crystal, space group, system, method, remark, surface formation energy [J/m^2]
Nd7Se8, "Fm-3m, no. 225", (100)-oriented surface, r2SCAN+rVV10, -, 0.69
ordered ZnSn0.5Si0.5As2, "I-4, no. 82", (110)-oriented surface, r2SCAN+rVV10, -, 0.85
LiBa16Ag7Sc8O32, I4/mmm, (110) surface, r2SCAN meta-GGA, -, 0.89
CdSe, "P6_3mc, no. 186", (10-11)-oriented surface, r2SCAN+rVV10, may be polar, 0.69
CuCdGaTe3, "Cm, no. 8", (112)-oriented surface, r2SCAN meta-GGA, -, 0.32
Sr2InGe3, "Pnma, no. 62", (101)-oriented surface, r2SCAN meta-GGA, -, 0.67
TlZnPO4, "P2_1, no. 4", (100)-oriented surface, r2SCAN meta-GGA, -, 0.41
GdB2O4F, "P2_1/c, no. 14", (111)-oriented surface, r2SCAN meta-GGA, -, 0.82